DFT results

formula; symmetry; case; method; result; measured
CuGaO2; P3m1, no. 156; -; GGA-PBEsol; "lattice constant a 3.182 Å; lattice constant c 5.422 Å; mass per unit volume 5.774 g/cm³; mean nearest-neighbor separation 1.898 Å"; CuGaO2 (R-3m): density 6.034 g/cm³ (X-ray)
ScVBr6; P-31m, no. 162; -2% axial strain in the [1-100] direction; rVV10; "lattice constant a 6.439 Å; lattice constant c 6.399 Å; mass per unit volume 4.104 g/cm³; mean nearest-neighbor separation 2.584 Å; minimum first-shell distance around V 2.571 Å; distance from V to its farthest first-shell neighbor 2.576 Å"; -
AgHgIn6; P-6m2, no. 187; -1.5% isotropic strain within the (0001) plane; GGA-PBEsol; "lattice constant a 6.431 Å; lattice constant c 5.258 Å; mass per unit volume 8.794 g/cm³; mean nearest-neighbor separation 3.178 Å; minimum first-shell distance around Hg 3.213 Å; distance from Hg to its farthest first-shell neighbor 3.216 Å"; -
Mg2MnAlO5; Ima2, no. 46; -; PBE+U; "lattice constant a 14.26 Å; b lattice parameter 5.137 Å; lattice constant c 5.185 Å"; -